DFT results

The etch step *AlCl2 + HCl(g) → *AlCl2-Cl + H (on 1 O) (HCl splitting its H-Cl bond; once the site has reacted with 2 HCl) on bare amorphous Al2O3 (at a site with one Al that starts bonded to O at 1.84, O at 1.87, O at 1.90, Cl at 2.12 and Cl at 2.39 Å, 1.11 nm² cell) was studied in r2SCAN+rVV10 (remark: one patch of a glass that a learned potential made), where its equilibrium length of the product's new Al-Cl bond equals 2.30 Å.